{"formula": "rubidium vanadium oxide (RbVO2)", "sg": "I-42d", "xc": "DFT (PBE)", "net magnetic moment [μB per atom]": 0.50}
{"formula": "Ba2MnSbO6", "sg": "I4/mmm", "xc": "r2SCAN+U", "net magnetic moment [μB per atom]": 0.40}